Calculated properties

Formula  Space group  System  Functional  Remark  Result  observed
Sr3NF3  P21/m  -  PBEsol  without LO-TO splitting  highest Γ-point phonon frequency 432 1/cm  -
NaCuC2  P4/mmm, no. 123  under biaxial strain of +2% in the (110) plane, other dimensions fixed  r²SCAN  doubtful  static dielectric constant κ 6  -
Ba3La4O9  R3, no. 146  -  LDA  doubtful: it includes the strain energy of another functional's geometry  E_form -3.3 eV atom⁻¹  -
LaZn5P  P4/mmm, no. 123  -  PET-OMat-S (machine-learned potential)  -  elastic stiffness coefficient c11 62.11 GPa; elastic stiffness coefficient c12 62.48 GPa; elastic stiffness coefficient c13 39.68 GPa; elastic stiffness coefficient c33 90.29 GPa; elastic stiffness coefficient c44 7.41 GPa  -
CdPb2S3  Immm, no. 71  biaxially strained by +0.8% in the (001) plane  r²SCAN  -  calculated min. direct gap 1.547 eV  -
NaLiPdF6  P312  -  mBEEF  -  volume 12 A^3/atom  -
HfRuCoAl  F-43m  -  mBEEF  -  calculated band gap 0.2 eV  -
K3H2F  I4/mmm, no. 139  -  PBEsol  without LO-TO splitting  highest Γ-point phonon frequency 721 1/cm  -
Ag2GeS2Te  Imm2, no. 44  -  SG4  -  volume 24 A^3/atom  -
TiTaIn2  P4/mmm, no. 123  -  HSE06  without LO-TO splitting  highest Γ-point phonon frequency 221 1/cm  -
Sc4C2SSe  P-6m2, no. 187  -  LDA  -  D(E) averaged from about 0.2 eV below to about 0.2 eV above EF 0.109 states/eV per atom  -
Ta3MoGe2C2  P3m1, no. 156  -  PBEsol+DMFT  -  largest screened d-shell local moment in the paramagnetic phase 0.068 μB; maximum short-time (τ = 0) d-shell moment 1.738 μB; quasiparticle mass enhancement 1.030  -
HgCd5S3Se3  P3m1, no. 156  -  r2SCAN+D3(BJ)  -  volume 27 A^3/atom  -
Sn4SSeTe2  R3m, no. 160  biaxially strained by +3.6% in the (11-20) plane  PET-OMat-S (machine-learned potential)  -  mean biaxial stress (tension positive) 1.564 GPa  -
PbAl2O4  P6_322, no. 182  -  MVS  -  harmonic mean of the directional hole effective masses 3.581 m0  -
FeTaO4  I-4m2, no. 119  -  MN15-L  -  largest on-site spin moment 4.215 μB  FeTaO4 (P42/mnm): ordered moment 2.96 μB (for Fe, 77 K)